Ca3Fe2Hf2SiO12 (space group I41/acd) was studied in r²SCAN+U, where its Si–O nearest-neighbor distance equals 1.64 angstrom, its Fe–O nearest-neighbor distance equals 1.88 angstrom, its Hf–O nearest-neighbor distance equals 2.05 angstrom and its Ca–O nearest-neighbor distance equals 2.38 angstrom.

triclinic NiAsO2 (space group P1, #1) was studied in r²SCAN+U, where its As–O nearest-neighbor distance equals 1.75 angstrom and its Ni–O nearest-neighbor distance equals 1.99 angstrom.

Within r²SCAN+rVV10, orthorhombic C2H8N2S2Zn2 (space group Pbca, #61) is found to have a N–H nearest-neighbor distance of 1.02 angstrom, a H–C nearest-neighbor distance of 1.10 angstrom, a N–Zn nearest-neighbor distance of 2.09 angstrom and a Zn–S nearest-neighbor distance of 2.31 angstrom.

CsCeCo2F8 (space group R-3) was studied in r²SCAN+U, where its Co–F nearest-neighbor distance equals 1.91 angstrom, its Ce–F nearest-neighbor distance equals 2.40 angstrom and its Cs–F nearest-neighbor distance equals 3.14 angstrom.

Within r²SCAN+rVV10, Cs3BP2 (space group C2/c) is found to have a B–P nearest-neighbor distance of 1.77 angstrom and a Cs–B nearest-neighbor distance of 3.36 angstrom.

ScIn2 (space group Cmmm) was studied in r2SCAN, where its In–In nearest-neighbor distance equals 3.00 angstrom and its Sc–In nearest-neighbor distance equals 3.08 angstrom.

Within r²SCAN+U, monoclinic CoCe2K2O6 (space group C2/m, #12) is found to have a Co–O nearest-neighbor distance of 2.02 angstrom, a Ce–O nearest-neighbor distance of 2.23 angstrom and a K–O nearest-neighbor distance of 2.70 angstrom.

orthorhombic AlCrSi (space group Fdd2, #43) was studied in r2SCAN, where its Cr–Si nearest-neighbor distance equals 2.48 angstrom and its Cr–Al nearest-neighbor distance equals 2.49 angstrom.